Calculated properties

We ran DFT (r2SCAN) on Cd2ZnBeTe4 (cadmium zinc beryllium telluride) in I-4, no. 82 and found that its calculated bandgap energy is 1.9 eV.
We ran RPBE on the (110) face of Ga17As15 (gallium arsenide) in I-43m, no. 217 (remark: relaxed again to a volume 9% larger than its try's) and found that its *CO adsorption energy ΔE from RPBE is -0.45 eV.
We ran DFT (r2SCAN) on the (10-1) face of In3BiTe (indium bismuth telluride) in P2_1/m, no. 11 and found that its non-dissociative CO2 adsorption energy with the r2SCAN functional is -0.10 eV.
We ran DFT (r2SCAN) on TlVO3 (thallium vanadium oxide) in P2_1/m, no. 11 and found that its mass density is 6.12 g/cm3, its energy relative to the most stable decomposition products is 13 meV/atom and its E_coh is 5.15 eV per atom. Experiment gives TlVO3 (Pbcm) a density of 6.09 g/cm³ (290 K).